crystal  symmetry  functional  largest site-resolved magnetic moment [Bohr magnetons]  magnetisation μ0M [T]  absolute value of the spin polarization at EF [%]  energy by which FM order is favored over the best competing order [meV per magnetic atom]
HfCoPd2  P4/mmm, tetragonal  DFT-PBEsol  0.85  0.15  87  26